Computed values

the aqueous cleavage of the Si-H bond of Si(SiH3)(CH3)(OH)-H (a cluster model of silicon with carbon) by F⁻ (3 extra explicit H2O, [etchant] = 1 M, associative pathway) was studied in DLPNO-CCSD(T)/CBS//B3LYP-D4 plus ωB97M-V/SMD solvation (remark: this method missed its lab check), where its ΔG(separated reactants → reactant complex) at 25 °C equals 22.9 kJ/mol, its ΔG of the first intermediate (adduct) vs. separated reactants at 25 °C equals 50.0 kJ/mol, its free energy of the second transition state (Si–H bond breaking) relative to the isolated reactants at 25 °C equals 92.9 kJ/mol, its relative free energy of the bond-cleaved second intermediate bearing a new group on its center (25 °C, sum of isolated reactants set to zero) equals 74.1 kJ/mol and its relative free energy of the product complex (PC) at 25 °C, with the sum of the isolated reactants set to zero equals -57.4 kJ/mol.
the aqueous cleavage of the Si-O bond of SiH2(SiH3)-OH (a cluster model of silicon) by F⁻ (3 further explicit waters, etchant at 1 mol/L, associative path) was studied in ωB97M-V/C-PCM//B3LYP-D4 (remark: this method missed its lab check), where its ΔG(separated reactants → reactant complex) at 25 °C equals 19.5 kJ/mol, its ΔG of the adduct intermediate with respect to the separate reactants at 25 °C equals 24.7 kJ/mol and its relative free energy of the product complex (PC) at 25 °C, with the sum of the isolated reactants set to zero equals 26.1 kJ/mol.
the aqueous oxidation of the Ge-Ge bond of GeH3-GeH3 (a cluster model of germanium) by peracetic acid (3 additional explicit water molecules, 1 M etchant, single-step oxidation) was studied in LC-ωPBE-D3(BJ)/SMD//B3LYP-D4 (remark: this method missed its lab check), where its ΔG(separated reactants → reactant complex) at 25 °C equals 21.3 kJ/mol, its Gibbs energy of the transition state relative to the separated reactants (2 Ge-O bonds form, Ge-Ge breaks and O-O breaks, 25 °C) equals 183.8 kJ/mol and its relative free energy of the product complex (PC) at 25 °C, with the sum of the isolated reactants set to zero equals -334.3 kJ/mol.
Within ωB97M-V/SMD//B3LYP-D4, the Si etch reaction in which HF₂⁻(aq) accompanied by NH₄⁺(aq) cleaves the Si-Si bond of the model cluster Si(SiH₃)(OH)₂-SiH₃ (3 more waters included explicitly, 1 mol dm⁻³ etchant with its components already associated, proceeds associatively) (remark: this method missed its lab check) is found to have a ΔG(separated reactants → reactant complex) at 25 °C of 12.3 kJ/mol, a ΔG of TS1 for Si-F bond formation at 25 °C with respect to the separate reactants of 51.4 kJ/mol, a ΔG of the adduct intermediate with respect to the separate reactants at 25 °C of 34.5 kJ/mol, a TS2 free energy referenced to the infinitely separated reactants (Si–Si bond rupture and H transfer, 25 °C) of 53.9 kJ/mol and a relative free energy of the product complex (PC) at 25 °C, with the sum of the isolated reactants set to zero of -110.2 kJ/mol.
Within ωB97M-V/C-PCM//B3LYP-D4, the breaking of the Si–N bond by two molecules of aqueous HF in a Si(OH)₃-N(SiH₃)₂ cluster representing silicon nitride (3 more waters included explicitly, 1 mol dm⁻³ etchant with its components already associated, proceeds associatively) (remark: this method missed its lab check) is found to have a ΔG(separated reactants → reactant complex) at 25 °C of 37.1 kJ/mol, a ΔG of TS1 for Si-F bond formation at 25 °C with respect to the separate reactants of 73.6 kJ/mol, a ΔG of the first intermediate (adduct) vs. separated reactants at 25 °C of 40.9 kJ/mol, a relative free energy at 25 °C of the adduct formed as the second intermediate, with the sum of the isolated reactants set to zero of 26.4 kJ/mol, a relative Gibbs energy of the third transition state (hydrogen transfer, 25 °C, separated reactants = 0) of 57.4 kJ/mol and a ΔG(INT3, adduct) vs. separated reactants at 25 °C of 41.2 kJ/mol.
Within PBE0-D3(BJ)/SMD//B3LYP-D4, the aqueous cleavage of the Si-N bond of Si(NH2)3-N(SiH3)2 (a cluster model of silicon nitride) by acetic acid (3 extra explicit H2O, [etchant] = 1 M, associative pathway) (remark: this method missed its lab check) is found to have a ΔG(separated reactants → reactant complex) at 25 °C of -5.6 kJ/mol, a ΔG of TS1 for Si-O bond formation at 25 °C with respect to the separate reactants of 42.0 kJ/mol, a ΔG of the first intermediate (adduct) vs. separated reactants at 25 °C of 3.4 kJ/mol, a Gibbs energy ΔG at 25 °C of transition state 2 (3 hydrogen transfers) referenced to infinitely separated reactants of 38.8 kJ/mol, a relative free energy at 25 °C of the adduct formed as the second intermediate, with the sum of the isolated reactants set to zero of -48.9 kJ/mol and a free-energy change at 25 °C on going from the isolated reactants to the third transition state (formation of the Si-O bond) of 6.0 kJ/mol.
Within PBE0-D3(BJ)/SMD//B3LYP-D4, the aqueous cleavage of the Si-N bond of Si(OH)3-NH2 (a cluster model of silicon nitride) by F⁻ with NH4⁺ (3 further explicit waters, etchant at 1 mol/L, its parts already together, associative path) (remark: this method missed its lab check) is found to have a ΔG(separated reactants → reactant complex) at 25 °C of 13.5 kJ/mol, a ΔG_TS1 referenced to the separate reactants (Si–F bond making and H transfer, T = 25 °C) of 42.4 kJ/mol, a ΔG of the adduct intermediate with respect to the separate reactants at 25 °C of -14.1 kJ/mol, a free energy of the second transition state (Si–N bond breaking) relative to the isolated reactants at 25 °C of 0.2 kJ/mol and a relative free energy of the product complex (PC) at 25 °C, with the sum of the isolated reactants set to zero of -26.0 kJ/mol.
aqueous-phase silicon–nitrogen bond scission by H₃PO₄ in silicon oxynitride modeled as the Si(OSiH₃)(NH₂)₂-NHSiH₃ cluster (3 extra explicit H2O, [etchant] = 1 M, associative pathway) was studied in LC-ωPBE-D3(BJ)/SMD//B3LYP-D4 (remark: this method missed its lab check), where its ΔG(separated reactants → reactant complex) at 25 °C equals 0.6 kJ/mol, its ΔG of TS1 for Si-O bond formation at 25 °C with respect to the separate reactants equals 6.6 kJ/mol, its ΔG of the first intermediate (adduct) vs. separated reactants at 25 °C equals -32.1 kJ/mol, its ΔG of TS2 vs. separated reactants (H transfer, 25 °C) equals -34.8 kJ/mol, its relative free energy at 25 °C of the adduct formed as the second intermediate, with the sum of the isolated reactants set to zero equals -60.3 kJ/mol and its free-energy change at 25 °C on going from the isolated reactants to the third transition state (formation of the Si-O bond) equals -40.6 kJ/mol.
Within PBE0-D3(BJ)/SMD//B3LYP-D4, the Si-H cleavage reaction between the HF₂⁻ anion and SiGe in aqueous media (cluster model: Si(GeH₃)F₂-H) (3 extra explicit H2O, [etchant] = 1 M, associative pathway) (remark: this method missed its lab check) is found to have a ΔG(separated reactants → reactant complex) at 25 °C of 30.2 kJ/mol, a ΔG of the first intermediate (adduct) vs. separated reactants at 25 °C of 2.5 kJ/mol, a G_rel of the second TS (H transfer and Si–F bond formation, 25 °C, zero at the isolated reactants) of 30.6 kJ/mol, a relative free energy at 25 °C of the adduct formed as the second intermediate, with the sum of the isolated reactants set to zero of 24.5 kJ/mol, a Gibbs energy of the third transition state relative to the separated reactants (Si-H breaks and H transfer, 25 °C) of 28.1 kJ/mol and a relative free energy of the product complex (PC) at 25 °C, with the sum of the isolated reactants set to zero of -97.8 kJ/mol.
Within ωB97M-V/SMD//B3LYP-D4, HF₂⁻-induced splitting of Ge(SiH₃)(OH)₂-SiH₃ (SiGe model cluster) at its Ge–Si bond under aqueous conditions (2 extra explicit H2O, [etchant] = 1 M, associative pathway) (remark: this method missed its lab check) is found to have a ΔG(separated reactants → reactant complex) at 25 °C of 16.8 kJ/mol, a Gibbs free energy of the first transition state (Ge-F bond formation and 3 H transfers) relative to the separated reactants at 25 °C of 61.5 kJ/mol, a ΔG of the adduct intermediate with respect to the separate reactants at 25 °C of 35.8 kJ/mol, a ΔG_TS2 (Ge-Si breaking + 2 H transfers, T = 25 °C, relative to the free reactants) of 132.0 kJ/mol and a relative free energy of the product complex (PC) at 25 °C, with the sum of the isolated reactants set to zero of -35.2 kJ/mol.
Within PBE0-D3(BJ)/SMD//B3LYP-D4, the aqueous cleavage of the Si-O bond of Si(OH)3-OSiH3 (a cluster model of SiO2) by HF with H3PO4 (3 further explicit waters, etchant at 1 mol/L, its parts already together, associative path) (remark: this method missed its lab check) is found to have a ΔG(separated reactants → reactant complex) at 25 °C of 10.2 kJ/mol, a ΔG of TS1 for Si-F bond formation at 25 °C with respect to the separate reactants of 49.8 kJ/mol, a ΔG of the first intermediate (adduct) vs. separated reactants at 25 °C of 30.8 kJ/mol, a relative free energy at 25 °C of the adduct formed as the second intermediate, with the sum of the isolated reactants set to zero of 40.7 kJ/mol and a relative free energy of the product complex (PC) at 25 °C, with the sum of the isolated reactants set to zero of 14.6 kJ/mol.
Si–N bond cleavage in the silicon nitride cluster model Si(NHSiH₃)₂F-NHSiH₃ by HF with acetic acid in aqueous solution (3 more waters included explicitly, 1 mol dm⁻³ etchant with its components already associated, proceeds associatively) was studied in ωB97M-V/SMD//B3LYP-D4 (remark: this method missed its lab check), where its ΔG(separated reactants → reactant complex) at 25 °C equals 30.9 kJ/mol, its ΔG of TS1 for Si-F bond formation at 25 °C with respect to the separate reactants equals 45.7 kJ/mol, its ΔG of the first intermediate (adduct) vs. separated reactants at 25 °C equals 21.2 kJ/mol, its relative free energy at 25 °C of the adduct formed as the second intermediate, with the sum of the isolated reactants set to zero equals -13.7 kJ/mol, its ΔG(INT3, adduct) vs. separated reactants at 25 °C equals -16.6 kJ/mol and its G_rel of the 3rd TS (Si-N bond-breaking step, T = 25 °C, zero at isolated reactants) equals 1.2 kJ/mol.
the reaction in water in which H₂SO₅ oxidizes the Si–C bond of Si(OSiH₃)₃-CH₃ (a molecular model of an organosilicate low-k material) (3 extra explicit H2O, preassociated etchant at 1 mol/L, multistep oxidation) was studied in PBE0-D3(BJ)/SMD//B3LYP-D4 (remark: this method missed its lab check), where its ΔG(separated reactants → reactant complex) at 25 °C equals 29.4 kJ/mol, its Gibbs free energy of the first transition state (Si-O bond formation and 2 H transfers) relative to the separated reactants at 25 °C equals 114.6 kJ/mol, its ΔG of the adduct intermediate with respect to the separate reactants at 25 °C equals 110.3 kJ/mol, its Gibbs energy of the second transition state relative to the separated reactants (C-O forms, Si-C breaks, O-O breaks and H transfer, 25 °C) equals 155.0 kJ/mol and its relative free energy of the product complex (PC) at 25 °C, with the sum of the isolated reactants set to zero equals -312.8 kJ/mol.
Within LC-ωPBE-D3(BJ)/SMD//B3LYP-D4, the aqueous cleavage of the Si-Ge bond of Si(GeH3)(OH)2-GeH3 (a cluster model of SiGe) by H3PO4 (3 further explicit waters, etchant at 1 mol/L, associative path) (remark: this method missed its lab check) is found to have a ΔG(separated reactants → reactant complex) at 25 °C of 16.0 kJ/mol, a ΔG of TS1 for Si-O bond formation at 25 °C with respect to the separate reactants of 71.8 kJ/mol, a ΔG of the first intermediate (adduct) vs. separated reactants at 25 °C of 66.1 kJ/mol, a free energy of the second transition state (Si–Ge bond breaking) relative to the isolated reactants at 25 °C of 94.4 kJ/mol, a relative free energy of the bond-cleaved second intermediate bearing a new group on its center (25 °C, sum of isolated reactants set to zero) of 74.8 kJ/mol and a relative free energy of the product complex (PC) at 25 °C, with the sum of the isolated reactants set to zero of -76.6 kJ/mol.
Within LC-ωPBE-D3(BJ)/SMD//B3LYP-D4, the aqueous cleavage of the Ge-Ge bond of Ge(SiH3)2(OH)-GeH3 (a cluster model of SiGe) by OH⁻ (3 further explicit waters, etchant at 1 mol/L, associative path) (remark: this method missed its lab check) is found to have a ΔG(separated reactants → reactant complex) at 25 °C of 12.3 kJ/mol, a ΔG_TS1 referenced to the separate reactants (Ge–O bond making and H transfer, T = 25 °C) of 36.5 kJ/mol, a ΔG of the first intermediate (adduct) vs. separated reactants at 25 °C of 34.6 kJ/mol, a Gibbs free energy ΔG at 25 °C of the second transition state, in which the Ge–Ge bond breaks, referenced to infinitely separated reactants of 110.8 kJ/mol, a relative free energy of the bond-cleaved second intermediate bearing a new group on its center (25 °C, sum of isolated reactants set to zero) of 77.1 kJ/mol and a relative Gibbs energy of the third transition state (hydrogen transfer, 25 °C, separated reactants = 0) of 93.9 kJ/mol.
Within PBE0-D3(BJ)/SMD//B3LYP-D4, NH₃-facilitated water attack on cluster-modeled WO₃ (WO₂(OH)-OWO₂OH) with W-O bond rupture in an aqueous medium (hydrolysis reaction, 3 additional explicit waters, etchant concentration 1 mol/L) (remark: this method missed its lab check; includes the metal's uptake of water; the metal may hold too few waters; forms with a further bridge, which can be much lower, were left out) is found to have a ΔG(separated reactants → reactant complex) at 25 °C of -83.4 kJ/mol, a transition-state Gibbs energy with respect to the separated reactants (W–O scission, 25 °C) of -46.5 kJ/mol and a relative free energy of the product complex (PC) at 25 °C, with the sum of the isolated reactants set to zero of -63.9 kJ/mol.
Within r2SCAN-D4/SMD//B3LYP-D4, the aqueous reaction between the OH⁻ anion and Si(OH)F₂-CH₂SiH₃ (a cluster analogue of SiC or SiCO) that breaks the Si–C linkage (3 extra explicit H2O, [etchant] = 1 M, associative pathway) (remark: this method missed its lab check) is found to have a ΔG(separated reactants → reactant complex) at 25 °C of -31.2 kJ/mol, a Gibbs free energy of the first transition state (Si-O bond formation and 2 H transfers) relative to the separated reactants at 25 °C of 23.3 kJ/mol, a ΔG of the adduct intermediate with respect to the separate reactants at 25 °C of -34.5 kJ/mol, a Gibbs energy at 25 °C of the second transition state, where the Si–C bond is cleaved and hydrogen is transferred, referenced to infinitely separated reactants of 82.9 kJ/mol and a relative free energy of the product complex (PC) at 25 °C, with the sum of the isolated reactants set to zero of -117.2 kJ/mol.
B–O bond cleavage in B(OH)₂-OB(OH)₂ (a cluster model of B₂O₃) by H₃PO₄ in aqueous solution (3 extra explicit H2O, [etchant] = 1 M, associative pathway) was studied in ωB97M-V/SMD//B3LYP-D4 (remark: this method missed its lab check), where its ΔG(separated reactants → reactant complex) at 25 °C equals 24.8 kJ/mol, its ΔG of TS1 for B-O bond formation at 25 °C with respect to the separate reactants equals 42.3 kJ/mol, its ΔG of the first intermediate (adduct) vs. separated reactants at 25 °C equals 40.5 kJ/mol, its relative free energy at 25 °C of the adduct formed as the second intermediate, with the sum of the isolated reactants set to zero equals 45.1 kJ/mol, its G_rel of the 3rd TS (B-O bond-breaking step, T = 25 °C, zero at isolated reactants) equals 45.7 kJ/mol and its relative free energy of the product complex (PC) at 25 °C, with the sum of the isolated reactants set to zero equals 16.2 kJ/mol.
the cleavage of the Si–O bond in the Ti silicate model cluster Si(OH)₃-OTi(OH)₃ by aqueous HF in the presence of H₃O⁺ (3 more waters included explicitly, 1 mol dm⁻³ etchant with its components already associated, proceeds associatively) was studied in ωB97M-V/SMD//B3LYP-D4 (remark: this method missed its lab check; includes the metal's uptake of water; the metal may hold too few waters; forms with a further bridge, which can be much lower, were left out), where its ΔG(separated reactants → reactant complex) at 25 °C equals 9.9 kJ/mol, its ΔG of TS1 for Si-F bond formation at 25 °C with respect to the separate reactants equals 43.0 kJ/mol, its ΔG of the first intermediate (adduct) vs. separated reactants at 25 °C equals 16.4 kJ/mol, its ΔG of TS2 vs. separated reactants (H transfer, 25 °C) equals 20.5 kJ/mol, its relative free energy at 25 °C of the adduct formed as the second intermediate, with the sum of the isolated reactants set to zero equals 8.8 kJ/mol and its relative Gibbs energy of the third transition state (hydrogen transfer, 25 °C, separated reactants = 0) equals 37.0 kJ/mol.
the aqueous cleavage of the Si-O bond of Si(OSiH3)(OH)2-OSiH3 (a cluster model of SiO2) by H2F3⁻ (3 further explicit waters, etchant at 1 mol/L, associative path) was studied in LC-ωPBE-D3(BJ)/SMD//B3LYP-D4 (remark: this method missed its lab check), where its ΔG(separated reactants → reactant complex) at 25 °C equals 15.9 kJ/mol, its ΔG of TS1 for Si-F bond formation at 25 °C with respect to the separate reactants equals 61.2 kJ/mol, its ΔG of the adduct intermediate with respect to the separate reactants at 25 °C equals 35.8 kJ/mol, its ΔG_TS2 (Si-O breaking + 2 H transfers, T = 25 °C, relative to the free reactants) equals 44.4 kJ/mol and its relative free energy of the product complex (PC) at 25 °C, with the sum of the isolated reactants set to zero equals 18.5 kJ/mol.
Within ωB97M-V/SMD//B3LYP-D4, the aqueous cleavage of the Zn-O bond of Zn(OH)(H2O)2-OZn(OH)(H2O)2 (a cluster model of an oxide of In, Ga, Zn or Sn, such as IGZO or ITO) by Cl⁻ (pathway with the entering group first bound to the metal, at 1 M etchant with 3 more explicit waters) (remark: this method missed its lab check; includes the metal's uptake of water; the metal may hold too few waters; forms with a further bridge, which can be much lower, were left out) is found to have a ΔG(separated reactants → reactant complex) at 25 °C of -4.0 kJ/mol, a ΔG of TS1 for Zn-Cl bond formation at 25 °C with respect to the separate reactants of 5.7 kJ/mol, a Gibbs free energy of the intermediate (bond intact, new non-water ligand on the metal) relative to the separated reactants at 25 °C of -26.7 kJ/mol, a Gibbs free energy of TS2 (Zn–O bond cleavage with H transfer) relative to the separated reactants at 25 °C of 10.0 kJ/mol and a relative free energy of the product complex (PC) at 25 °C, with the sum of the isolated reactants set to zero of -14.8 kJ/mol.
the aqueous cleavage of the Si-C bond of Si(OH)3-CH2SiH3 (a cluster model of SiC or SiCO) by HF2⁻ (no further explicit waters, etchant at 1 mol/L, associative path) was studied in LC-ωPBE-D3(BJ)/SMD//B3LYP-D4 (remark: this method missed its lab check; with so few waters the separated reactants lie too high, so the etchant seems too reactive), where its ΔG(separated reactants → reactant complex) at 25 °C equals 2.5 kJ/mol, its ΔG of TS1 for Si-F bond formation at 25 °C with respect to the separate reactants equals 48.3 kJ/mol, its ΔG of the adduct intermediate with respect to the separate reactants at 25 °C equals 30.1 kJ/mol, its Gibbs energy at 25 °C of the second transition state, where the Si–C bond is cleaved and hydrogen is transferred, referenced to infinitely separated reactants equals 135.1 kJ/mol and its relative free energy of the product complex (PC) at 25 °C, with the sum of the isolated reactants set to zero equals -90.3 kJ/mol.
Within ωB97M-V/C-PCM//B3LYP-D4, water attack facilitated by H₃PO₄(aq) on the SiN_x model cluster Si(OH)₃-NHSiH₃ with rupture of the Si–N bond (3 extra explicit H2O, [etchant] = 1 M, associative pathway) (remark: this method missed its lab check) is found to have a ΔG(separated reactants → reactant complex) at 25 °C of 24.0 kJ/mol, a ΔG of TS1 for Si-O bond formation at 25 °C with respect to the separate reactants of 44.1 kJ/mol, a ΔG of the first intermediate (adduct) vs. separated reactants at 25 °C of 29.3 kJ/mol, a relative free energy at 25 °C of the adduct formed as the second intermediate, with the sum of the isolated reactants set to zero of 27.3 kJ/mol, a G_rel of the 3rd TS (Si-N bond-breaking step, T = 25 °C, zero at isolated reactants) of 32.9 kJ/mol and a relative free energy of the product complex (PC) at 25 °C, with the sum of the isolated reactants set to zero of -13.6 kJ/mol.
Within ωB97M-V/C-PCM//B3LYP-D4, the aqueous cleavage of the Sn-O bond of Sn(OH)3-OGa(OH)2(H2O) (a cluster model of an oxide of In, Ga, Zn or Sn, such as IGZO or ITO) by HF (pathway with the entering group first bound to the metal, at 1 M etchant with 3 more explicit waters) (remark: this method missed its lab check; includes the metal's uptake of water; the metal may hold too few waters; forms with a further bridge, which can be much lower, were left out) is found to have a ΔG(separated reactants → reactant complex) at 25 °C of -70.0 kJ/mol, a ΔG of TS1 for Sn-F bond formation at 25 °C with respect to the separate reactants of -22.2 kJ/mol, a Gibbs free energy of the intermediate (bond intact, new non-water ligand on the metal) relative to the separated reactants at 25 °C of -103.6 kJ/mol, a free energy of the second transition state (Sn–O bond breaking) relative to the isolated reactants at 25 °C of -48.0 kJ/mol and a relative free energy of the product complex (PC) at 25 °C, with the sum of the isolated reactants set to zero of -90.8 kJ/mol.
the reaction in water in which H₂SO₅ oxidizes the Si–C bond of SiF₃-CH₃ (a molecular model of an organosilicate low-k material) (3 extra explicit H2O, preassociated etchant at 1 mol/L, multistep oxidation) was studied in PBE0-D3(BJ)/SMD//B3LYP-D4 (remark: this method missed its lab check), where its ΔG(separated reactants → reactant complex) at 25 °C equals 28.3 kJ/mol, its ΔG of the adduct intermediate with respect to the separate reactants at 25 °C equals 80.2 kJ/mol, its Gibbs energy of the second transition state relative to the separated reactants (C-O forms, Si-C breaks, O-O breaks and H transfer, 25 °C) equals 135.2 kJ/mol and its relative free energy of the product complex (PC) at 25 °C, with the sum of the isolated reactants set to zero equals -288.6 kJ/mol.
the Ge–H oxidation reaction between the germanium model cluster GeH(GeH₃)₂-H and H₂O₂ in water (2 additional explicit water molecules, 1 M etchant, single-step oxidation) was studied in r2SCAN-D4/SMD//B3LYP-D4 (remark: this method missed its lab check), where its ΔG(separated reactants → reactant complex) at 25 °C equals 26.1 kJ/mol, its activation free energy ΔG‡ with respect to the isolated reactants for Ge–H/O–O cleavage and Ge–O/H–O formation with 3 H transferred at 25 °C equals 85.9 kJ/mol and its relative free energy of the product complex (PC) at 25 °C, with the sum of the isolated reactants set to zero equals -337.6 kJ/mol.
Hf–O bond cleavage in Hf(OH)₂F-OHf(OH)₃ (a cluster model of HfO₂) by H₃PO₄ in aqueous solution (pathway with the entering group first bound to the metal, at 1 M etchant with 3 more explicit waters) was studied in ωB97M-V/SMD//B3LYP-D4 (remark: this method missed its lab check; includes the metal's uptake of water; the metal may hold too few waters; forms with a further bridge, which can be much lower, were left out), where its ΔG(separated reactants → reactant complex) at 25 °C equals -107.8 kJ/mol, its ΔG of TS1 for Hf-O bond formation at 25 °C with respect to the separate reactants equals -87.2 kJ/mol, its Gibbs free energy of the first intermediate (bond intact, new non-water ligand on the metal) relative to the separated reactants at 25 °C equals -140.5 kJ/mol, its free energy of intermediate 2, with the bond unbroken and a new non-aqua ligand on the metal centre, relative to the isolated reactants at 25 °C equals -82.7 kJ/mol, its G_rel of the 3rd TS (Hf-O bond-breaking step, T = 25 °C, zero at isolated reactants) equals -67.3 kJ/mol and its relative free energy of the product complex (PC) at 25 °C, with the sum of the isolated reactants set to zero equals -89.2 kJ/mol.
the aqueous cleavage of the Ga-O bond of Ga(OH)2(H2O)-OSn(OH)3 (a cluster model of an oxide of In, Ga, Zn or Sn, such as IGZO or ITO) by HF with H3O⁺ (3 further explicit waters, etchant at 1 mol/L, its parts already together, a path on which the metal first binds the new group) was studied in PBE0-D3(BJ)/SMD//B3LYP-D4 (remark: this method missed its lab check; includes the metal's uptake of water; the metal may hold too few waters; forms with a further bridge, which can be much lower, were left out), where its ΔG(separated reactants → reactant complex) at 25 °C equals -53.2 kJ/mol, its ΔG_TS1 referenced to the separate reactants (Ga–F bond making and H transfer, T = 25 °C) equals -35.9 kJ/mol, its Gibbs free energy of the intermediate (bond intact, new non-water ligand on the metal) relative to the separated reactants at 25 °C equals -77.3 kJ/mol, its free energy of the second transition state (Ga–O bond breaking) relative to the isolated reactants at 25 °C equals -51.6 kJ/mol and its relative free energy of the product complex (PC) at 25 °C, with the sum of the isolated reactants set to zero equals -71.7 kJ/mol.
Within ωB97M-V/SMD//B3LYP-D4, the aqueous cleavage of the Si-O bond of Si(OH)3-OSiH3 (a cluster model of SiO2) by F⁻ (3 further explicit waters, etchant at 1 mol/L, associative path) (remark: this method missed its lab check) is found to have a ΔG(separated reactants → reactant complex) at 25 °C of 10.1 kJ/mol, a ΔG of TS1 for Si-F bond formation at 25 °C with respect to the separate reactants of 32.6 kJ/mol, a ΔG of the adduct intermediate with respect to the separate reactants at 25 °C of 24.5 kJ/mol, a free energy of the second transition state (Si–O bond breaking) relative to the isolated reactants at 25 °C of 57.1 kJ/mol and a relative free energy of the product complex (PC) at 25 °C, with the sum of the isolated reactants set to zero of 26.5 kJ/mol.
Within r2SCAN-D4/SMD//B3LYP-D4, the aqueous cleavage of the In-O bond of In(OH)2(H2O)-OZn(OH)(H2O)2 (a cluster model of an oxide of In, Ga, Zn or Sn, such as IGZO or ITO) by OH⁻ (hydrolysis reaction, 3 additional explicit waters, etchant concentration 1 mol/L) (remark: this method missed its lab check; includes the metal's uptake of water; the metal may hold too few waters; forms with a further bridge, which can be much lower, were left out) is found to have a ΔG(separated reactants → reactant complex) at 25 °C of -48.5 kJ/mol, a transition-state Gibbs energy with respect to the separated reactants (In–O scission, 25 °C) of -7.5 kJ/mol and a relative free energy of the product complex (PC) at 25 °C, with the sum of the isolated reactants set to zero of -31.2 kJ/mol.
Within ωB97M-V/C-PCM//B3LYP-D4, the aqueous cleavage of the In-O bond of In(OH)2(H2O)-OZn(OH)(H2O)2 (a cluster model of an oxide of In, Ga, Zn or Sn, such as IGZO or ITO) by HCl (explicit solvation by 3 extra waters, 1 molar etchant in preassociated form, bond from metal to entering group formed first) (remark: this method missed its lab check; includes the metal's uptake of water; the metal may hold too few waters; forms with a further bridge, which can be much lower, were left out) is found to have a ΔG(separated reactants → reactant complex) at 25 °C of -79.0 kJ/mol, a ΔG of TS1 for In-Cl bond formation at 25 °C with respect to the separate reactants of -59.6 kJ/mol, a Gibbs free energy of the first intermediate (bond intact, new non-water ligand on the metal) relative to the separated reactants at 25 °C of -96.1 kJ/mol, a ΔG of TS2 vs. separated reactants (H transfer, 25 °C) of -71.7 kJ/mol, a free energy of intermediate 2, with the bond unbroken and a new non-aqua ligand on the metal centre, relative to the isolated reactants at 25 °C of -69.5 kJ/mol and a G_rel of the 3rd TS (In-O bond-breaking step, T = 25 °C, zero at isolated reactants) of -60.5 kJ/mol.
Within PBE0-D3(BJ)/SMD//B3LYP-D4, aluminum–oxygen bond rupture by the combined action of HF and H₃O⁺ in water for the Al(OH)₂(H₂O)–OSi(OH)₃ cluster representing aluminum silicate (explicit solvation by 3 extra waters, 1 molar etchant in preassociated form, bond from metal to entering group formed first) (remark: this method missed its lab check; includes the metal's uptake of water; the metal may hold too few waters; forms with a further bridge, which can be much lower, were left out) is found to have a ΔG(separated reactants → reactant complex) at 25 °C of -46.5 kJ/mol, a ΔG_TS1 referenced to the separate reactants (Al–F bond making and H transfer, T = 25 °C) of -9.3 kJ/mol, a Gibbs free energy of the first intermediate (bond intact, new non-water ligand on the metal) relative to the separated reactants at 25 °C of -86.9 kJ/mol, a Gibbs energy ΔG at 25 °C of transition state 2 (2 hydrogen transfers) referenced to infinitely separated reactants of -51.4 kJ/mol, a free energy of intermediate 2, with the bond unbroken and a new non-aqua ligand on the metal centre, relative to the isolated reactants at 25 °C of -56.5 kJ/mol and a G_rel of the 3rd TS (Al-O bond-breaking step, T = 25 °C, zero at isolated reactants) of -23.4 kJ/mol.